First-principles data

| crystal | space group | case | functional | d<sub>max</sub> from B to its first coordination shell [Å] | average transverse strain [%] |
|---|---|---|---|---|---|
| B<sub>4</sub>Ta<sub>3</sub> | #71 | +1.5% uniaxial strain along [001] | r2SCAN | 1.842 | -0.344 |